Within r²SCAN, a film of Ir2Si on GaSb(001) is found to have an interface energy per unit area of 0.71 J/m^2.
P-4m2 InGaP2(100) [zincblende (110)] on I41/a SrAu2O4(110) was studied in r2SCAN+rVV10, where its interface separation energy equals 2.50 J/m^2, its shortest film–substrate distance equals 1.55 angstrom and its interface dipole potential equals 0.73 eV.
Within a dielectric-dependent hybrid + SOC, a KNbO3/K0.5Ag0.5Ta0.25Sb0.75O3 heterostructure on a (001) K0.5Ag0.5Ta0.25Sb0.75O3 substrate (remark: this method failed a lab check: barrier for electrons) is found to have a CBO (second layer − the first layer) of -0.087 eV.
P42/mnm IrO2(100) on F-43m BeSe(110) was studied in r2SCAN+rVV10, where its shortest film–substrate distance equals 1.49 angstrom and its interface dipole potential equals 0.83 eV.
hexagonal Si3N4(10-10) covered by Ni3Si(110) was studied in r2SCAN+rVV10, where its shortest film–substrate distance equals 1.89 angstrom and its interface dipole potential equals -0.50 eV.
PtGa2 on 6H-SiC(0001) was studied in r2SCAN with HSE06 band edges (remark: this method failed its lab check), where its ΦBn equals 1.35 eV and its ΦBp equals 1.56 eV.
Within r2SCAN+rVV10 with HSE06 band edges, BaO(001) covered by In(101) is found to have a ΦBn of 0.94 eV.
Within r2SCAN+rVV10, CaZnF4(101) covered by La2SiO5(010) is found to have an interface separation energy of 1.24 J/m^2, a shortest film–substrate distance of 1.97 angstrom and an interface dipole potential of -0.75 eV.
SiGe(110) covered by NbB(010) was studied in r2SCAN+rVV10 (remark: this method failed a lab check: work of separation), where its interface separation energy equals 4.00 J/m^2.
Within r2SCAN+rVV10 with HSE06 band edges, the TiO2(100) [P42/mnm]/Sr2NBr(10-11) interface is found to have a VBO (film − the substrate) of -2.44 eV and a CBO (film − the substrate) of -1.94 eV.
MgTe2O5(110) with a Pt(100) overlayer was studied in r2SCAN+rVV10 with HSE06 band edges (remark: this method failed a lab check: a barrier's change between two metals on one substrate), where its ΦBn equals 2.64 eV and its ΦBp equals 0.63 eV.
Within r2SCAN with HSE06 band edges, crystalline ZrC on amorphous Al2O3 (remark: a learned potential made the glass; doubtful) is found to have a ΦBp of 3.817 eV.
Within r²SCAN, La3Al on amorphous SiO2 (remark: a learned potential made the glass) is found to have an effective workfunction Φ_eff of 3.175 eV and a vacuum work function of the separated metal slab of 2.617 eV.
crystalline MoRu/amorphous HfO2, with 7 interfacial O atoms per nm² was studied in r2SCAN with HSE06 band edges (remark: a learned potential made the glass; doubtful), where its ΦBp equals 3.119 eV.
Within r2SCAN+rVV10 with HSE06 band edges, I4/mcm Ta5Ge3(110) on R-3 MgPdF6(01-12) (remark: this method failed a lab check: a barrier's change between two metals on one substrate) is found to have a ΦBn of 0.75 eV and a ΦBp of 3.49 eV.
In2Se3-oct on Sb2Te2Se was studied in r2SCAN+rVV10 (remark: unreliable, as it has next to no gap), where its binding energy per unit area equals 16.24 meV/Å^2, its van der Waals gap equals 3.444 angstrom and its interface dipole energy equals 0.828 eV.